Calculations on non-crystalline Ge$_{0.2}$Sb$_{0.19}$Te$_{0.28}$Se$_{0.33}$ with r²SCAN+rVV10 (remark: a learned potential made the glass) yield a density ρ of 5.157 g/cm3, a Young modulus of 19.6 GPa, a ⟨CN⟩ of 2.66, an average bond distance of 2.620 Å and a formation energy per atom of -0.0891 eV per atom. With r²SCAN+rVV10, we obtain for amorphous Sn68Al22Zn10 oxide (remark: a learned potential made the glass) a density ρ of 5.923 g/cm3, a Young modulus of 135 GPa, an average number of nearest neighbors per cation of 5.52, an average bond distance of 2.014 Å and a formation energy per atom of -2.02 eV per atom. Calculations on non-crystalline Al$_{0.61}$Nb$_{0.39}$O$_{1.89}$ with r²SCAN+rVV10 (remark: a learned potential made the glass) yield a density ρ of 3.935 g/cm3, a Young modulus of 125 GPa, an average number of nearest neighbors per cation of 5.08, an average bond distance of 1.888 Å and a formation energy per atom of -3.05 eV per atom. Calculations on amorphous In60Sn24Si16 oxide with r²SCAN+rVV10 (remark: a learned potential made the glass) yield a density ρ of 6.099 g/cm3, a Young modulus of 101 GPa, an average number of nearest neighbors per cation of 5.40, an average bond distance of 2.070 Å and a formation energy per atom of -1.97 eV per atom. With r²SCAN+rVV10, we obtain for non-crystalline In$_{0.08}$Se$_{0.92}$ (remark: a learned potential made the glass) a density ρ of 4.476 g/cm3, a Young modulus of 14.7 GPa, a ⟨CN⟩ of 2.31, an average bond distance of 2.460 Å and a formation energy per atom of -0.0262 eV per atom. With r²SCAN+rVV10, we obtain for amorphous Sb19Ge16Se43Te22 (remark: a learned potential made the glass) a density ρ of 5.003 g/cm3, a Young modulus of 17.5 GPa, a ⟨CN⟩ of 2.55, an average bond distance of 2.585 Å and a formation energy per atom of -0.125 eV per atom. With r²SCAN+rVV10, we obtain for amorphous Ta67Bi33 oxide (remark: a learned potential made the glass) a density ρ of 7.785 g/cm3, a Young modulus of 69.0 GPa, an average number of nearest neighbors per cation of 5.69, an average bond distance of 2.089 Å and a formation energy per atom of -2.60 eV per atom. Calculations on non-crystalline Si$_{0.36}$Ba$_{0.28}$B$_{0.26}$La$_{0.1}$O$_{1.54}$ with r²SCAN+rVV10 (remark: a learned potential made the glass) yield a density ρ of 3.888 g/cm3, a Young modulus of 54.1 GPa, an average number of nearest neighbors per cation of 5.16, an average bond distance of 2.216 Å and a formation energy per atom of -3.09 eV per atom. Calculations on amorphous As43Ge22Te35 with r²SCAN+rVV10 (remark: a learned potential made the glass) yield a density ρ of 5.251 g/cm3, a Young modulus of 26.4 GPa, a ⟨CN⟩ of 2.87, an average bond distance of 2.574 Å and a formation energy per atom of 0.0849 eV per atom. Calculations on non-crystalline Ga$_{0.44}$In$_{0.34}$Sn$_{0.22}$O$_{x}$ with r²SCAN+rVV10 (remark: a learned potential made the glass) yield a density ρ of 6.193 g/cm3, a Young modulus of 117 GPa, an average number of nearest neighbors per cation of 5.26, an average bond distance of 2.034 Å and a formation energy per atom of -1.87 eV per atom. Calculations on a-Fe$_{0.65}$Hf$_{0.19}$B$_{0.16}$ with r2SCAN meta-GGA (remark: a learned potential made the glass) yield a density ρ of 9.496 g/cm3, a ⟨CN⟩ of 12.0, an average bond distance of 2.602 Å and a formation energy per atom of -0.0275 eV per atom. With r2SCAN meta-GGA, we obtain for a-Fe$_{0.78}$Zr$_{0.1}$B$_{0.12}$ (remark: a learned potential made the glass) a density ρ of 7.355 g/cm3, a ⟨CN⟩ of 12.3, an average bond distance of 2.586 Å and a formation energy per atom of 0.0377 eV per atom. Calculations on amorphous Si78Al22 oxynitride with 35% N with r²SCAN+rVV10 (remark: a learned potential made the glass) yield a density ρ of 2.702 g/cm3, a Young modulus of 133 GPa, an average number of nearest neighbors per cation of 4.04, an average bond distance of 1.706 Å and a formation energy per atom of -2.24 eV per atom. With r²SCAN+rVV10, we obtain for amorphous Al75Ba25 oxide (remark: a learned potential made the glass) a density ρ of 3.798 g/cm3, a Young modulus of 83.1 GPa, an average number of nearest neighbors per cation of 5.07, an average bond distance of 2.184 Å and a formation energy per atom of -3.25 eV per atom. With r²SCAN+rVV10, we obtain for non-crystalline Al$_{0.48}$Hf$_{0.33}$Ti$_{0.19}$O$_{1.76}$ (remark: a learned potential made the glass) a density ρ of 5.697 g/cm3, a Young modulus of 148 GPa, an average number of nearest neighbors per cation of 5.39, an average bond distance of 1.953 Å and a formation energy per atom of -3.41 eV per atom. Calculations on non-crystalline Zn$_{0.4}$Ga$_{0.3}$Sn$_{0.3}$O$_{1.45}$ with r²SCAN+rVV10 (remark: a learned potential made the glass) yield a density ρ of 5.856 g/cm3, a Young modulus of 108 GPa, an average number of nearest neighbors per cation of 4.88, an average bond distance of 1.994 Å and a formation energy per atom of -1.76 eV per atom. Calculations on amorphous Sb31Se56S13 with r²SCAN+rVV10 (remark: a learned potential made the glass) yield a density ρ of 4.883 g/cm3, a Young modulus of 19.0 GPa, an average bond distance of 2.580 Å and a formation energy per atom of -0.113 eV per atom. With r²SCAN+rVV10, we obtain for non-crystalline Te-Ge (25 at.% Ge, balance Te) (remark: a learned potential made the glass) a density ρ of 5.431 g/cm3, a Young modulus of 20.5 GPa, a ⟨CN⟩ of 2.58, an average bond distance of 2.703 Å and a formation energy per atom of 0.0680 eV per atom. Calculations on non-crystalline Al$_{0.83}$La$_{0.17}$O$_{x}$ with r²SCAN+rVV10 (remark: a learned potential made the glass) yield a density ρ of 3.939 g/cm3, a Young modulus of 128 GPa, an average number of nearest neighbors per cation of 5.01, an average bond distance of 1.987 Å and a formation energy per atom of -3.33 eV per atom. Calculations on non-crystalline Te-As (10 at.% As, balance Te) with r²SCAN+rVV10 (remark: a learned potential made the glass) yield a density ρ of 5.656 g/cm3, a Young modulus of 19.0 GPa and a formation energy per atom of 0.127 eV per atom. Calculations on non-crystalline Sb$_{0.48}$Te$_{0.27}$Se$_{0.15}$S$_{0.1}$ with r²SCAN+rVV10 (remark: a learned potential made the glass) yield a density ρ of 5.520 g/cm3, a Young modulus of 22.2 GPa, a ⟨CN⟩ of 2.61, an average bond distance of 2.771 Å and a formation energy per atom of -0.0596 eV per atom. With r²SCAN+rVV10, we obtain for non-crystalline silicon boron oxynitride (B/(Si+B) = 0.42, N/(N+O) = 0.36) (remark: a learned potential made the glass) a density ρ of 2.274 g/cm3, a Young modulus of 87.1 GPa, an average number of nearest neighbors per cation of 3.53, an average bond distance of 1.581 Å and a formation energy per atom of -2.04 eV per atom. With r²SCAN+rVV10, we obtain for non-crystalline As$_{0.11}$Te$_{0.59}$Se$_{0.3}$ (remark: a learned potential made the glass) a density ρ of 5.240 g/cm3, a Young modulus of 17.5 GPa, a ⟨CN⟩ of 2.24, an average bond distance of 2.654 Å and a formation energy per atom of 0.0835 eV per atom. Calculations on non-crystalline La$_{0.54}$Al$_{0.46}$O$_{1.5}$ with r²SCAN+rVV10 (remark: a learned potential made the glass) yield a density ρ of 5.093 g/cm3, a Young modulus of 91.6 GPa, an average number of nearest neighbors per cation of 5.61, an average bond distance of 2.249 Å and a formation energy per atom of -3.52 eV per atom. With a learned potential, we obtain for non-crystalline Al$_{0.45}$Si$_{0.41}$Sc$_{0.14}$O$_{1.71}$ a density ρ of 2.680 g/cm3, a number density (ρ$_{N}$) of 76.27 atoms/nm³ and a coordination number averaged over all cations of 4.38. Calculations on non-crystalline InGaO$_{x}$ (In:Ga = 64:36) with r²SCAN+rVV10 (remark: a learned potential made the glass) yield a density ρ of 6.415 g/cm3, a Young modulus of 118 GPa, an average number of nearest neighbors per cation of 5.28, an average bond distance of 2.078 Å and a formation energy per atom of -1.87 eV per atom. With r²SCAN+rVV10, we obtain for amorphous Ga30S70 (remark: a learned potential made the glass) a density ρ of 2.927 g/cm3, a Young modulus of 28.7 GPa, an average bond distance of 2.266 Å and a formation energy per atom of -0.450 eV per atom. With r2SCAN meta-GGA, we obtain for a-Co$_{0.73}$Fe$_{0.15}$B$_{0.12}$ (remark: a learned potential made the glass) a density ρ of 8.353 g/cm3, a ⟨CN⟩ of 12.2, an average bond distance of 2.463 Å and a formation energy per atom of 0.0582 eV per atom. With r²SCAN+rVV10, we obtain for non-crystalline Ge$_{0.2}$As$_{0.44}$Se$_{0.36}$ (remark: a learned potential made the glass) a density ρ of 4.489 g/cm3, a Young modulus of 20.8 GPa, a ⟨CN⟩ of 2.85, an average bond distance of 2.444 Å and a formation energy per atom of -0.0327 eV per atom. With r²SCAN+rVV10, we obtain for non-crystalline hafnium barium oxynitride (Ba/(Hf+Ba) = 0.32, N/(N+O) = 0.05) (remark: a learned potential made the glass) a density ρ of 7.781 g/cm3, a Young modulus of 95.0 GPa, an average number of nearest neighbors per cation of 6.36, an average bond distance of 2.351 Å and a formation energy per atom of -3.50 eV per atom. With r2SCAN meta-GGA, we obtain for a-Fe$_{0.76}$B$_{0.24}$ (remark: a learned potential made the glass) a density ρ of 7.269 g/cm3, a ⟨CN⟩ of 12.1, an average bond distance of 2.452 Å and a formation energy per atom of 0.00625 eV per atom. With r²SCAN+rVV10, we obtain for amorphous As50Se28Te17S5 (remark: a learned potential made the glass) a density ρ of 4.665 g/cm3, a Young modulus of 17.0 GPa, a ⟨CN⟩ of 2.52, an average bond distance of 2.493 Å and a formation energy per atom of 0.0310 eV per atom.